Q: What does rev-vdW-DF2 give for AlBrCl adsorbed on Al-terminated γ-TiAl(110)?
A: The shortest adsorbate-to-substrate Al–Ti bond distance is 2.57 Å, the nearest-neighbour distance from adsorbate Al to surface Al is 2.82 Å, the shortest adsorbate-to-substrate Br–Al bond distance is 2.86 Å, the shortest adsorbate-to-substrate Cl–Al bond distance is 2.60 Å, the d(Al–Br) in the adsorbate is 2.40 Å and the d(Al–Cl) in the adsorbate is 2.26 Å.